* bare Cu(111), surface Cu atom (bonded to 9 Cu, and to S of the adsorbate; level with the adsorbate-free surface's top heavy atom) beside intact adsorbed SF4, coverage 1.14 per nm²: r2SCAN+rVV10 shortest bond length Cu-Cu 2.52 Å, longest bond length Cu-Cu 2.54 Å, bond length Cu-S (to the adsorbate) 2.29 Å